low-density a-InGaZnO4 model with ρ = 4.75 g·cm⁻³, O atom (bonded to 3 Ga; 3.99 Å from the defect) at an O vacancy holding one H (charge -1; as H on metal; the missing O was bonded to 1 In, 2 Ga and 1 Zn; nearest metals Ga at 1.9 Å, Ga at 2.2 Å, In at 2.3 Å, Ga at 2.9 Å and Zn at 3.0 Å)
functional: DFT-r2SCAN
remark: not checked against measurements; a learned potential made the glass; metals trap two of the electrons, and in HSE06 such forms are almost never as stable as charge +1; without the cell's charged background, about 0.2 eV higher per unit of positive charge; with the core hole its sign may differ
O 1s BE shift (initial state only) vs. mean O BE of the defect-free film: -0.27 eV
O 1s binding energy shift without final-state effects, relative to the same atom in the absence of the defect: 0.30 eV